Computed values

Ca8PtGe15O40 (Pm); r2SCANh; enthalpy of formation -2.21 eV/atom
triclinic O7 Ru1 Si8 Sr24 (#2); r2SCAN+rVV10; enthalpy of formation -1.26 eV/atom
tetragonal Cu9 In2 Sr1 (#127); r2SCAN meta-GGA; G 42 GPa; Young's modulus 111 GPa
orthorhombic Al1 B1 O4 Zn1 (#62); r2SCANh; net magnetization 0.00 Bohr magnetons per atom
monoclinic As6 Cs1 Ge1 Na1 Si5 (#11); r2SCAN meta-GGA; mass per unit volume 3.48 g/cm3; energy relative to competing phases 4 meV per atom; cohesive energy 3.60 eV/atom
Zr2CO (P63/mmc), (0001) surface; r2SCAN meta-GGA; specific surface energy 1.24 J m⁻²
LaOF (Pnma), (100) surface; r2SCAN meta-GGA; E_vac − E_VBM 5.71 eV
Nb2GeC MAX phase (#194); r2SCAN meta-GGA; calculated VBM–CBM gap 0.00 eV [measured: band gap = 0 eV (a metal, no gap)]